Simulation summary

Ag2ZnSnS4 [I-42m], -0.5% biaxial strain in the (110) plane by vdW-DF3-opt1 → strain energy per atom 0.545 meV/atom, mean biaxial stress (tension positive) -0.502 GPa
Fe3InAl2 [P4/mmm] by HSE06 (remark: doubtful: the cell isn't fully relaxed) → formation energy from the elements 0.05 eV/atom